Simulation summary

ωB97M-V//ωB97X-D3(BJ) run on gas-phase dissociative ionization e⁻ + HfCp2F2 → HfCpF2⁺ + Cp + 2 e⁻ (remark: not checked against measurements) finished: thermochemical threshold energy at 0 K = 10.74 eV
CCSD(T)//ωB97X-D3(BJ) run on the gas-phase ion-pair formation e⁻ + P(vinyl)3 → P(vinyl)2⁺ + C2H3⁻ + e⁻ (remark: not checked against measurements) finished: thermochemical threshold energy at 0 K = 9.97 eV
ωB97M-V//ωB97X-D3(BJ) run on gas-phase dissociative ionization e⁻ + SnMe3Et → SnMe3⁺ + C2H5 + 2 e⁻ (remark: not checked against measurements) finished: thermochemical threshold energy at 0 K = 9.10 eV
ωB97M-V//ωB97X-D3(BJ) run on gas-phase dissociative electron attachment e⁻ + ZnMe(NiPr2) → Zn(NiPr2)⁻ + CH3 (remark: not checked against measurements) finished: thermochemical threshold energy at 0 K = 1.99 eV